tetragonal Ta5RhPt4 (P4/mmm); BLYP (remark: doubtful: it includes the strain energy of another functional's geometry); E_form: -0.52 eV/atom
cubic SrPd4In (F-43m), Pd_Sr^{0}, supercell size: 24 atoms; BEEF-vdW (remark: doubtful); DOS near EF (about ±0.4 eV): 0.708 states/eV per atom
Hf6InN (R-3), (11-20) surface, 8.4 Å film; r2SCAN meta-GGA; DOS near EF (about ±0.2 eV): 0.843 states/eV per atom
hexagonal BaAu2Sn (P6_3/mmc); PET-OMat-S (machine-learned potential); E_form: -0.58 eV/atom
orthorhombic Sr2IrAuIn4 (Amm2), Au_Ir^{0}, 32-atom simulation cell, with respect to the elemental phases; HSE06 hybrid DFT (remark: doubtful: it includes the strain energy of another functional's geometry); defect formation energy: -0.41 eV
hexagonal VMo2CrN4(11-20) surface (P-6m2), film thickness 6.9 Å; r2SCAN meta-GGA; mean nearest-neighbour distance: 1.991 Å; distance between the top and bottom atomic planes of the slab: 5.484 Å; shortest nearest-neighbor distance: 1.887 Å
tetragonal TaRh2Al(100) surface (I4/mmm), film thickness 4.0 Å; mBEEF; surface energy per unit area: 2.40 J/m^2
tetragonal SrMg4La5 (P4/mmm), Mg_La^{0} (13-fold site), 40-atom simulation cell, with respect to the elemental phases; r2SCAN meta-GGA (remark: doubtful); defect formation energy: 0.11 eV